Calculated properties

According to r2SCAN+rVV10, a superlattice built from repeated rutile TiO2/GeO2 (110) bilayers (1 and 1 cation planes in turn, stress-free, space group Pmmm, the ideal rutile cell's axes a ≤ b) (remark: this method missed its lab check; functionals disagree on whether it's polar; undoped rutile TiO2 comes out much too soft) has a soft TO mode frequency for E ∥ a of 101 cm⁻¹, a soft-mode wavenumber along b of 101 cm⁻¹, a frequency of the soft mode polarized along c of 49 cm⁻¹, a proportion of the ionic dielectric response along a arising from the soft phonon of 0.16, a proportion of the ionic dielectric response along b arising from the soft phonon of 0.16 and a proportion of the ionic dielectric response along c arising from the soft phonon of 0.87. At the DD-PBE0 on HSE06 geometries level, Fe on Sn's site in rutile SnO2 in P42/mnm (charge 0, spin 2, about D2h symmetry, nucleus: Fe with 6 O at 1.91 to 2.06 Å, part of the defect and with the most spin) shows a Voronoi spin population of the atom of 3.744 electrons. At the RPBE//r2SCAN+rVV10 level, hydroxylated wurtzite ZnO(0001) (5.6 bridging OH nm⁻²) after F substitution of 3.7 OH nm⁻² (surface unit cell of 1.08 nm²) (remark: the polar slab has an unscreened field) shows a vacuum level shift relative to the unmodified surface, referenced to the electrostatic potential deep in the slab of 1.62 eV. According to PBE0-D3(BJ)//ωB97X-D3(BJ), the gas-phase electron-impact dissociative ionization e + As(SH)2 → As(SH)⁺ + SH + 2e (remark: not checked against measurements) has an Eth (thermochemical, 0 K) of 10.81 eV. According to DFT (r2SCAN), Si at the Σ7 (321)[-111] symmetric tilt grain boundary in fcc Ir (one solute atom per 0.83 nm²) (remark: not checked against measurements) has a surface segregation energy from a substitutional site in bulk Ir, solute at its most stable site on either fracture surface (negative if bound) of -2.03 eV. According to DFT (r2SCAN), the 21 O atoms (those within 4 Å of the defect) at an O vacancy holding one H (charge -1; as H on metal; the missing O was bonded to 1 Ga and 2 Zn; nearest metals In at 1.6 Å, In at 1.8 Å, Zn at 1.9 Å, Zn at 3.5 Å and In at 3.6 Å) in a-InGaZnO (In:Ga:Zn = 5:1:3) (remark: not checked against measurements; a learned potential made the glass; it may ionize in a larger cell; metals trap two of the electrons, and in HSE06 such forms are almost never as stable as charge +1; without the cell's charged background, about 0.2 eV higher per unit of positive charge) has an average initial-state O 1s BE shift vs. the same atoms in the defect-free cell of -0.12 eV. At the ωB97M-V//ωB97X-D3(BJ) level, HfCl(NH2)2(g) dissociating to HfCl(NH2)(g) and NH2(g) (remark: not checked against measurements; the spin-orbit correction may lower a closed shell slightly too much) shows a 0 K bond dissociation energy of 4.36 eV. At the HSE06 on r2SCAN geometries level, an O atom (bonded to 3 In; 2.59 Å from the defect) at an O vacancy holding one H (charge +1; as H on metal; the missing O was bonded to 4 In; nearest metals In at 2.0 Å, In at 2.1 Å, In at 2.4 Å, In at 2.4 Å and In at 3.7 Å) in amorphous In2O3 (remark: such values missed their lab check; a learned potential made the glass) shows a ¹⁷O quadrupole coupling constant (C_Q) of 6.06 MHz. According to HSE06 on r2SCAN geometries, SiGe (F-43m) with Al replacing 3.7% of the Ge atoms (8.7×10²⁰ cm⁻³) (chemically ordered alloy, periodic neutral impurities, r2SCAN lattice of the undoped host, spin-orbit coupling neglected) (remark: not checked against measurements) has a relative band velocity at EF (doped/undoped, with the dopant-array band-folding correction) of 0.99, a retained spectral weight (unfolded band, Fermi surface) of 93 %, a contribution of aluminum orbitals to the band on the Fermi surface (FS) of 3.3 % and a band weight on replaced host atom (undoped, at FS) of 2.2 %. According to DFT (r2SCAN), an In atom (neighbours O at 1.99, 2.02, 2.15 and 2.24 Å; nearest metal Ga at 2.90 Å; 2.22 Å from the defect) at an O vacancy (charge +2; the missing O was bonded to 2 In and 1 Ga; nearest metals In at 2.2 Å, Ga at 2.3 Å, Zn at 2.8 Å and In at 3.3 Å) in reduced-density amorphous InGaZnO4 (ρ = 4.75 g cm⁻³) (remark: such values missed their lab check, which had only other elements; a learned potential made the glass; includes a lasting rearrangement of the glass) has an indium-115 quadrupolar coupling C_Q of 610 MHz and a quadrupolar asymmetry of 0.82. According to r2SCAN+rVV10, the reaction GaCl(g) + NH2* → NH(GaHCl)* (insertion in a surface bond) at a surface Ga atom on GaN(0001) surface with spectator H adatoms away from the reaction site (θ(H) = 3/4, H adsorbed on a neighbouring Ga atom, in-plane cell area 1.05 nm²) (remark: the surface rearranged as it relaxed) has a Ga-N internuclear distance across the new bond in the optimized product structure of 1.81 Å and a Ga-H internuclear distance across the new bond in the optimized product structure of 1.73 Å. At the PBE0-D3(BJ) level, the gas-phase reaction Co(MeCp)(C2H4)2 → Co(MeCp)(C2H4) + C2H4 (remark: this method missed its lab check) shows a BDE at 298 K of 54.3 kJ/mol and a ΔS of reaction at T = 298 K and p = 1 bar of 203 J/(mol K).